Calculated properties

Ba$_{3}$Cr$_{2}$Si$_{4}$O$_{14}$ in C2 by r²SCAN -> maximum site-projected spin moment 2.890 μ_B